{"compound": "In4GaAl2P7", "space_group": "#160", "system": "at 1 GPa", "method": "PBE", "calculated band gap [eV]": 0.82}
{"compound": "Ti3Co3GeSi2", "space_group": "P-62m", "system": "-1.6% biaxial strain in the (0001) plane", "method": "optB86b-vdW", "density of states within about 0.2 eV of the Fermi level [states/eV per atom]": 0.717}
{"compound": "PbSiC2", "space_group": "#156", "system": "-1.5% biaxial strain in the (10-10) plane, other dimensions held", "method": "PBE", "calculated band gap [eV]": 0.74}
{"compound": "WVO4", "space_group": "#65", "method": "PBE", "formation energy [eV per atom]": -2.15}
{"compound": "Hf2VC3", "space_group": "#10", "method": "PBE", "formation energy [eV per atom]": -0.72}
{"compound": "WMoS2Se2", "space_group": "#187", "method": "rev-vdW-DF2", "shear modulus (Hill average) [GPa]": 39.29, "Young's modulus (Hill average) [GPa]": 95.68, "elastic constant C11 [GPa]": 210.8, "elastic constant C12 [GPa]": 47.85, "elastic constant C13 [GPa]": 12.20}
{"compound": "Mn3Co3Sn2", "space_group": "#99", "system": "+0.75% uniaxial strain along [100]", "method": "PBEsol", "remark": "not the ground state", "density of states within about 0.2 eV of the Fermi level [states/eV per atom]": 1.141, "spin polarisation near the Fermi level [%]": -29.06, "largest spin moment on one atom [μB]": 2.650, "energy relative to the unstrained cell [meV/atom]": 0.287, "uniaxial stress, positive in tension [GPa]": 0.872}
{"compound": "RuFe2Ni", "space_group": "#123", "system": "at 5 GPa", "method": "PBE", "magnetic moment [μB per atom]": 1.36}
{"compound": "Ge2Bi2STe4", "space_group": "#8", "method": "r2SCAN", "hole mass (harmonic mean over directions) [m_e]": 0.336}
{"compound": "Ta2Nb2WB5", "space_group": "R-3m", "method": "PBE", "volume [Å³ per atom]": 11.9}
{"compound": "SrCaHfSnO6", "space_group": "#216", "method": "PW91", "remark": "doubtful: it includes the strain energy of another functional's geometry", "formation energy [eV per atom]": -2.77}
{"compound": "ZrTiSe4", "space_group": "#10", "method": "PBEsol", "density of states within about 0.2 eV of the Fermi level [states/eV per atom]": 0.168}